Calculations on AlH2(N(CH3)3)(ads) → AlH(N(CH3)3)(ads) + H(ads) on NiAl(100) (Al-terminated) with r2SCAN+rVV10//rev-vdW-DF2 (remark: the same calculation in rev-vdW-DF2 missed its lab check) yield an activation barrier from the adsorbed reactant of 0.40 eV.
Calculations on AlBrCl2* → AlCl2* + Br* on D0₂₃-ZrAl3(110), Al-terminated with rev-vdW-DF2 (remark: this method missed its lab check) yield an activation barrier from the adsorbed reactant of 0.06 eV and an energy of the transition state relative to the gas-phase reactant of -2.21 eV.